Within HSE06, BaMg2Si2O7 (space group Cmcm) is found to have a computed least direct gap of 6.29 eV.

Y2HfO5 (space group Cmcm) was studied in DD-r²SCANH with spin-orbit coupling, where its excess of the least direct gap over the band gap by DD-r2SCANH equals 0.12 eV.

Within r²SCAN+rVV10, Ca5Au2Sb (space group I4/mcm) is found to have a magnetic moment of 0.05 μB/atom.

Within r²SCAN, Sr4RhSn11O16 (space group P1) is found to have a density of 5.78 g/cm³, an energy above competing phases of 208 meV/atom and a cohesive energy of 4.67 eV/atom.

Within r²SCAN+rVV10, the (021) surface of ScTe5 (space group Cmcm) is found to have a surface energy of 0.25 J/m2.

The (10-11) face of Ca2Al7 (space group R-3m) was studied in LDA, where its surface energy equals 1.00 J/m2.

NbMnSi (space group P-62m) was studied in r²SCAN, where its shear modulus equals 109 GPa and its Young's modulus equals 267 GPa.

Measurements on ZnIn2Se4 (I-4) find a band gap of 1.82 eV (defect chalcopyrite, photoelectric). defect chalcopyrite zinc indium selenide was studied in G0W0 with spin-orbit coupling, where its computed band gap equals 2.09 eV.